DFT results

Calculations on AgPt3Mo4 (Cmm2, #35) with DFT (PBEsol) yield a ρ(300 K) of 31.2 micro-ohm cm.

Calculations on InCu2Rh (P4/mmm, #123) with DFT (PBEsol) yield a ρ(300 K) of 9.0 micro-ohm cm.

Calculations on Al4CuAg (P3m1, #156) with DFT (r2SCAN) yield a ρ(300 K) of 5.2 micro-ohm cm.

Calculations on Zr2NbCN (C2) with DFT (r2SCAN) yield a ρ(300 K) of 45.6 micro-ohm cm.

With DFT (PBEsol), we obtain for In2CuNb (P4/mmm, #123) a ρ(300 K) of 9.5 micro-ohm cm.

Calculations on L12 LiAu3 (in the Au3Cu lattice) with DFT (PBEsol) yield a ρ(300 K) of 7.5 micro-ohm cm.

Calculations on RhCu (I41/amd) with DFT (r2SCAN) yield a ρ(300 K) of 23.5 micro-ohm cm.

With DFT (r2SCAN), we obtain for PtAu (Pmmn, #59) a ρ(300 K) of 11.0 micro-ohm cm. In experiments on Au0.5Pt0.5 (alloy), the resistivity is 43.5 μΩ cm (quenched single-phase solid solution, approximate maximum near 50% Au).

With DFT (r2SCAN), we obtain for L11 CuPt a ρ(300 K) of 3.3 micro-ohm cm.

Calculations on AlInV4C2 (P-6m2, #187) with DFT (PBEsol) yield a ρ(300 K) of 20.8 micro-ohm cm.

Calculations on GaAg3La2 (Cm, #8) with DFT (PBEsol) yield a ρ(300 K) of 64.9 micro-ohm cm.

With DFT (r2SCAN), we obtain for Co2AgTa (P4/mmm, #123) a ρ(300 K) of 15.2 micro-ohm cm.

Calculations on W2NbTa3C3 (P3m1, #156) with DFT (r2SCAN) yield a ρ(300 K) of 22.1 micro-ohm cm.

With DFT (PBEsol), we obtain for ZnPdCaGe (R3m, #160) a ρ(300 K) of 37.9 micro-ohm cm.

With DFT (r2SCAN), we obtain for NiRhSr (Imma, #74) a ρ(300 K) of 22.6 micro-ohm cm.

Calculations on ZrHf3N (Pm-3m, #221) with DFT (r2SCAN) yield a ρ(300 K) of 29.0 micro-ohm cm.

With DFT (PBEsol), we obtain for NbTaCN (Imm2, #44) (in the TaMoCN lattice) a ρ(300 K) of 30.9 micro-ohm cm.

With DFT (PBEsol), we obtain for PtNiCa2N (P4/mmm, #123) a ρ(300 K) of 6.2 micro-ohm cm.

Calculations on NbWGeSi3 (P4/mmm, #123) with DFT (PBEsol) yield a ρ(300 K) of 17.0 micro-ohm cm.

With DFT (r2SCAN), we obtain for Ti3NbC4 (Cmmm, #65) a ρ(300 K) of 15.9 micro-ohm cm.

With DFT (r2SCAN), we obtain for Mo3NbTa (R3m, #160) a ρ(300 K) of 6.2 micro-ohm cm.

Calculations on Rh3Ru (P4/mmm, #123) with DFT (r2SCAN) yield a ρ(300 K) of 7.7 micro-ohm cm.

Calculations on CuLa2C (Immm, #71) (in the La2RuC lattice) with DFT (PBEsol) yield a ρ(300 K) of 43.1 micro-ohm cm.

Calculations on LaAgGa6 (P4/mmm) with DFT (PBEsol) yield a ρ(300 K) of 20.3 micro-ohm cm.

Calculations on Al2Cu2ScCa (P-3m1, #164) with DFT (r2SCAN) yield a ρ(300 K) of 18.8 micro-ohm cm.

Calculations on ZrTiZn (P4/nmm) with DFT (PBEsol) yield a ρ(300 K) of 66.4 micro-ohm cm.

Calculations on CaLaZnCu (P3m1) with DFT (r2SCAN) yield a ρ(300 K) of 79.3 micro-ohm cm.

Calculations on La3MgN (P4/mmm) (on the lattice of La3ZnN) with DFT (r2SCAN) yield a ρ(300 K) of 52.5 micro-ohm cm.

Calculations on ordered Mg0.5Zn0.5Sc (Fm-3m, #225) with DFT (PBEsol) (remark: doubtful: two programs disagree under PBEsol) yield a ρ(300 K) of 47.6 micro-ohm cm.

Calculations on HfZr2N3 (Immm, #71) (in the Zr2NbN3 lattice) with DFT (PBEsol) yield a ρ(300 K) of 10.7 micro-ohm cm.

With DFT (PBEsol), we obtain for Mg2CaLa3 (P4/mmm, #123) a ρ(300 K) of 55.7 micro-ohm cm.

With DFT (PBEsol), we obtain for D022 Pd3Ta (I4/mmm, #139) a ρ(300 K) of 9.7 micro-ohm cm.